Simulation summary

- MnFe2Co in I4/mmm: DFT (r2SCAN) ΔH_f 0.0 eV/atom
- Ca6VO8 in No. 225: hybrid DFT (HSE06) ΔH_f -3.0 eV/atom
- Y2MnS4 in No. 36: DFT (r2SCAN) ΔH_f -2.0 eV/atom
- LiGaSe2 in Pna21: DFT (r2SCAN) ΔH_f -1.1 eV/atom
- SrCaPb6 in P4/mmm: DFT (r2SCAN) ΔH_f -0.4 eV/atom
- Sc3Bi2Te in C2/m: r2SCAN+rVV10 ΔH_f -1.0 eV/atom
- Mo4N3 in No. 194: DFT (r2SCAN) ΔH_f -0.4 eV/atom
- AgCdInS3 in Cm: r2SCAN+rVV10 ΔH_f -0.6 eV/atom